Crystal  System  Method  Remark  a_iso(¹⁷O) [MHz]  Electron–nuclear dipolar coupling constant T for ¹⁷O (A∥ = A_iso + 2T) [MHz]  ¹⁷O quadrupolar coupling constant C_Q [MHz]  η_EFG  Voronoi spin population of the atom [electrons]  l = 0 projected spin population in the atom's PAW sphere [electrons]
m-hafnia  nearest-neighbor Y_Hf–S_O pair, charge 0, spin 1/2, on the O site with 3 Hf at a mean 2.08 Å, about C1 symmetry, nucleus: O with 3 Hf at 2.08 to 2.15 Å, 2.56 Å from the atom with the most spin  HSE06 hybrid DFT  this charge is never the stable one  -8.03  -5.47  -1.40  0.88  0.032  0.001